Computed values

Formula; Space group; System; measured; Functional; Remark; Result
rhombohedral ordered In₀.₆Al₀.₄P₀.₂Sb₀.₈; R3m; -; -; GGA-PBEsol; -; "shear modulus (Hill average) 24.10 GPa; Young's modulus (Hill average) 62.32 GPa; elastic constant C11 85.88 GPa; elastic constant C12 35.28 GPa; elastic constant C13 28.40 GPa; elastic constant C33 95.26 GPa"
β-lithium nitride; -; -; Li3N (P6/mmm): formation enthalpy = -164.4 kJ/mol (298 K); HSE; -; formation energy -0.40 eV per atom
orthorhombic Ag₂InSn; Amm2; -; -; HSE; -; "density of states within about 0.2 eV of the Fermi level 0.253 states/eV per atom; mean Fermi velocity 10.75 10⁵ m/s"
Hf3Fe2CoPt6; C2/m; -; -; MACE-MPA-0 (machine-learned potential); -; volume 15.3 Å³ per atom
trigonal WMo₂O₈; P3̄m1; +3% biaxial strain parallel to (0001); -; HSE; -; computed band gap 0.00 eV
HRhS2; Pmn21; -2% biaxial strain in the (010) plane; -; HSE06+D3; -; volume 15.5 Å³ per atom
Sr4Au4BiSb3; P-43m; -; -; r2SCAN+SOC; doubtful: it includes the strain energy of another functional's geometry; formation energy -0.85 eV per atom
Zn3CdO2S2; C2; +1% biaxial strain in the (001) plane; -; HSE03; -; "computed smallest direct gap 1.889 eV; energy relative to the unstrained cell 1.186 meV/atom; mean in-plane stress, positive in tension 1.140 GPa"
V3CN2; Immm; -; -; r²SCAN; -; density of states within about 0.2 eV of the Fermi level 0.706 states/eV per atom
cubic IrPdCuAl; F4̄3m; uniaxial strain ∥ [110]: +1%; -; r²SCAN; -; "density of states within about 0.2 eV of the Fermi level 0.355 states/eV per atom; mean Fermi velocity 5.739 10⁵ m/s; energy relative to the unstrained cell 0.902 meV/atom; uniaxial stress, positive in tension 2.213 GPa"
monoclinic InGaSe₃; Cc; -; -; r²SCAN; -; formation energy -0.69 eV per atom
SnGe2SiO8; P2/m; -; -; MACE-MPA-0 (machine-learned potential); -; lowest optical phonon at the zone centre (negative if imaginary) 143.2 cm⁻¹
tetragonal LiAlO₂ (lithium aluminate); I4̄2d; -; -; r2SCAN+D3(BJ); -; static dielectric constant 5.7
Pt10PbGe; P-1; -; -; GGA-PBEsol; without LO-TO splitting; highest zone-center phonon 212 cm⁻¹
monoclinic ZrW₂SSe₅; Cm; -; -; optB88-vdW; doubtful; density of states within about 0.2 eV of the Fermi level 0.277 states/eV per atom
orthorhombic AuSn₂; Pnnm; +4.5% biaxial strain parallel to (010); -; BEEF-vdW; doubtful: it relaxed to a cell whose proportions differ from the given one's by over 8%; "density of states within about 0.2 eV of the Fermi level 0.458 states/eV per atom; energy relative to the unstrained cell 4.417 meV/atom; mean in-plane stress, positive in tension 0.260 GPa"
tetragonal ZrPbO₄; I4̄m2; -; -; r²SCAN; doubtful; hole mass (harmonic mean over directions) 1.392 m_e
rhombohedral W₄Ru₃; R3m; -; -; GGA-PBEsol; -; bulk modulus 287 GPa
GaVO4; I-4; -; -; PBEsol+U; -; volume 18.5 Å³ per atom
tetragonal LaNiAl₃; I4̄m2; -; -; HSE; -; computed band gap 0.00 eV
monoclinic Ta₂O₅ (tantalum pentoxide); C2/m; P = 12 GPa; Ta2O5 (phase not stated) at ambient pressure: band gap = 4.2 eV (300 K); HLE17; -; computed band gap 2.37 eV
monoclinic ordered Cd₀.₇₅Zn₀.₂₅Se₀.₇₅Te₀.₂₅; Cm; -; -; r²SCAN; -; electron effective mass 0.10 electron masses
tetragonal Al₆PAs₅; P4̄m2; P = 1 GPa; -; evGW0@r2SCAN; -; computed smallest direct gap 2.059 eV
tetragonal Sc₄MoAl₃; I4/mmm; -; -; GGA-PBEsol; -; "lowest optical phonon at the zone centre (negative if imaginary) 105.5 cm⁻¹; resistivity from phonons at 300 K (in the basal plane) 37.38 μΩ cm; resistivity from phonons at 300 K (along c) 28.13 μΩ cm; electron-phonon coupling constant λ 0.213; electrons' mean free path at 300 K 7.844 nm"